orthorhombic SnAu15Ag20 [Pmm2], element: Sn by r²SCAN, calibrated → isomer shift of ¹¹⁹Sn 2.10 mm/s
rhombohedral Sn2CuSb3 [R3m], element: Sn by r²SCAN+rVV10, calibrated → isomer shift of ¹¹⁹Sn 2.49 mm/s